{"compound": "Cl at the Σ5 (210)[001] symmetric tilt grain boundary in fcc Cu", "system": "substituting for Cu, 7.0 solute atoms per nm²", "method": "r²SCAN", "remark": "the solute changed the boundary's structure; the solute may have parted the grains", "smallest distance between an chlorine atom and any copper atom [Å]": 2.26, "q_Bader(Cl solute) [e]": -0.60, "expansion normal to the boundary relative to the clean boundary [Å]": 1.73}
{"compound": "gas-phase ion-pair formation e⁻ + ScCp → Sc⁺ + Cp⁻ + e⁻", "method": "B2GP-PLYP-D3(BJ)//ωB97X-D3(BJ)", "remark": "not checked against measurements", "thermodynamic threshold (T = 0 K) [eV]": 8.17}
{"compound": "a-SiO2 with 4.1 OH/nm²", "system": "etch step (*O)3SiF + HF(g) + H2O(g) → (*O)2SiF2 + *OH + H2O(g) (HF breaking the Si-O back bond, with H2O as the proton's relay), at a site where one Si atom starts bonded to F at 1.58, O at 1.60, O at 1.61, O at 1.63 Å, 1.45 nm² cell", "method": "transition-state theory on RPBE//r2SCAN+rVV10", "remark": "r2SCAN+rVV10 missed its lab check on barriers; one patch of a glass that a learned potential made; one site of one small amorphous model; the reference surface relaxed to a lower form; the surface is metastable, as it has a lower form", "log10 of the surface reaction rate constant in s⁻¹ at 25 °C, from the adsorbed state": -4.6, "log10 of the surface reaction rate constant in s⁻¹ at 250 °C, from the adsorbed state": 2.2, "log10 of the surface reaction rate constant in s⁻¹ at 600 °C, from the adsorbed state": 5.7}
{"compound": "monoclinic HfO2", "system": "C on the Hf site (C_Hf), charge -4, C relaxed off the site, like an interstitial beside a vacancy, no free-carrier scattering, 1e20 defects/cm³", "method": "HSE06 (partly with r2SCAN force constants) + T-matrix and Boltzmann transport", "remark": "the same calculation in r2SCAN missed its lab check on dopants that give free carriers; the defect's scattering is probably a little low; the host's anharmonic force constants fit less well than usual", "mean phonon-defect scattering rate τ⁻¹ at a frequency of 1.5 THz [ns⁻¹]": 23, "mean phonon-defect scattering rate τ⁻¹ at a frequency of 2 THz [ns⁻¹]": 81, "mean phonon-defect scattering rate τ⁻¹ at a frequency of 3 THz [ns⁻¹]": 150, "mean phonon-defect scattering rate τ⁻¹ at a frequency of 4 THz [ns⁻¹]": 140, "mean phonon-defect scattering rate τ⁻¹ at a frequency of 6 THz [ns⁻¹]": 170, "mean phonon-defect scattering rate τ⁻¹ at a frequency of 8 THz [ns⁻¹]": 190}
{"compound": "Ni2Al3", "space_group": "P-3m1, no. 164", "system": "0.2 at.% excess Al", "method": "RPBE + transition-state theory with r2SCAN vibrations", "remark": "the same calculation in r2SCAN missed its lab check on diffusion in compounds; leaves out a mechanism that could be faster; a lower path may exist", "E_a of Al net-transport diffusivity (not tracer) at 300 °C, ∥ c [eV]": 2.60, "log₁₀ of the c-axis Al diffusivity for net mass transport (not the tracer diffusivity) in cm²/s at 100 °C": -39.8, "log₁₀ of the c-axis Al diffusivity for net mass transport (not the tracer diffusivity) in cm²/s at 300 °C": -27.5, "log₁₀ of the c-axis Al diffusivity for net mass transport (not the tracer diffusivity) in cm²/s at 400 °C": -24.1}
{"compound": "Co(0001) with adsorbed HCOOH", "method": "detailed balance with unit sticking on optB88-vdW//rev-vdW-DF2", "remark": "the same calculation in rev-vdW-DF2 missed its lab check on binding energies", "log10(k_des/s⁻¹) at 200 °C": 9.4, "log10(k_des/s⁻¹) at 300 °C": 10.6, "log10(k_des/s⁻¹) at 400 °C": 11.4}
{"compound": "Ca-alloyed SrTiO3 perovskite with 1 Ca on the Sr sublattice per 8 formula units", "system": "stress-free", "method": "LDA", "remark": "not checked against measurements", "relative energy ΔE referenced to 0.875 perovskite SrTiO3 and 0.125 perovskite CaTiO3 [meV per formula unit]": 32.2}
{"compound": "reactant complex of the gas-phase ligand exchange WH2Cp2 + Al(CH3)3 → WH2(CH3)Cp + Al(CH3)2Cp", "system": "singlet", "method": "ωB97X-D3(BJ)", "interatomic distance R(W-C) for the bond cleaved during the reaction [Å]": 2.25, "MBO of the W–C bond that breaks in the reaction": 2.55, "interatomic distance R(Al-C) for the bond cleaved during the reaction [Å]": 2.01, "MBO of the Al–C bond that breaks in the reaction": 1.05, "d(W–C) for the bond formed by the reaction [Å]": 3.89, "Mayer bond order for the tungsten–carbon bond established in the course of the reaction": 0.00}
{"compound": "cerium-doped Hf0.5Zr0.5O2, monoclinic P21/c polymorph, 6.25% cation-site doping", "system": "clamped to the polar phase's (001) plane at +1% biaxial strain, in its own lowest orientation, one quasi-random Hf15Zr15Ce2O64 cell", "method": "HSE06 on r2SCAN+rVV10 geometries", "remark": "not checked against measurements", "computed E_gap (counting any defect levels) [eV]": 4.09}
{"compound": "P21/c monoclinic phase of Hf0.5Zr0.5O2 with Al dopants on 12.5% of cation sites and Nb co-dopants on 12.5%", "system": "stress-free, one quasi-random Hf12Zr12Al4Nb4O64 cell", "method": "r2SCAN+rVV10", "mean Born charge of aluminum [e]": 3.44, "mean Born charge of hafnium [e]": 5.21, "mean Born charge of zirconium [e]": 5.25, "mean Born charge of niobium [e]": 6.11, "mean Born charge of oxygen [e]": -2.56}
{"compound": "sinoite (Si2N2O)", "system": "vacancy on the Si sublattice (V_Si), charge -3, spin 1/2, about C1 symmetry, nucleus: Si with 1 O at 1.63 Å and 3 N at 1.65 to 1.74 Å, 1.65 Å from the atom with the most spin", "method": "PBEsol on HSE06 geometries", "remark": "the isotropic part lacks core polarization", "²⁹Si isotropic hf coupling (A_xx + A_yy + A_zz)/3 [MHz]": 20.4, "A_dip(²⁹Si) (A∥ = A_iso + 2A_dip) [MHz]": -1.51}
{"compound": "HfSi", "space_group": "Pnma", "system": "Si on Hf's site, lowest such form found", "method": "r2SCAN + dilute-defect thermodynamics", "remark": "not checked against measurements", "E_f^eff (300 °C, stoichiometric) [eV]": 3.46, "effective formation energy at 300 °C with 0.2 at.% excess Hf [eV]": 7.97, "effective formation energy at 300 °C with 0.2 at.% excess Si [eV]": 0.00}